Computed values

[rev-vdW-DF2] NO₂ [R-3]: magnetization M = 0.0 μB per atom
[r²SCAN+rVV10] NiCuCd₂Zn₂ [C2/m]: formation enthalpy = -0.1 eV atom⁻¹